{"compound": "Zr2Pd2InSb", "space_group": "I-42d", "system": "at 600 K", "method": "r²SCAN", "phonon thermal conductivity in the a direction inside one 100 nm grain [W m-1 K-1]": 3.9, "lattice thermal conductivity along the b axis within a single 100 nm grain [W m-1 K-1]": 3.9, "grain-interior phonon thermal conductivity parallel to c at 100 nm grain size [W m-1 K-1]": 3.7}
{"compound": "Cu2CdSiSe2S2", "space_group": "Fmm2", "system": "electrons as charge carriers", "method": "r2SCAN + spin-orbit coupling", "300 K Seebeck coefficient when doped to 1e+18 carriers per cubic centimeter [μV K⁻¹]": -274, "300 K Seebeck coefficient when doped to 1e+19 carriers per cubic centimeter [μV K⁻¹]": -108, "300 K Seebeck coefficient when doped to 1e+20 carriers per cubic centimeter [μV K⁻¹]": -31}
{"compound": "ZnTiN2", "space_group": "I-42d", "method": "r²SCAN", "E_f [eV atom⁻¹]": -1.05}
{"compound": "CoTeO4", "space_group": "P2/m", "method": "r2SCAN+U+rVV10", "remark": "without LO-TO splitting", "highest optical phonon frequency at Γ [cm^-1]": 694}